Calculated properties

| Compound | Space group | Functional | Superconducting temperature by isotropic Eliashberg theory, with spin-orbit coupling [K] |
|---|---|---|---|
| Li3MgPb4 | Im-3m | isotropic Eliashberg theory in PBEsol, with spin-orbit coupling | 3.9 |